DFT results

formula	case	functional	shortest Re-Se distance [Å]	deformation energy of the sheet [eV]
Re single atom on a free-standing 1H-MoSe2 monolayer with a single O-for-Se substitution in the top Se layer	at the energy maximum along the penetration reaction coordinate	r²SCAN+rVV10	2.36	4.54